Simulation summary

At the PBE force theorem, Monte Carlo level, hexagonal Co3H in P6_322 (transition: Curie) shows a Curie temperature by the force theorem of 1273 K.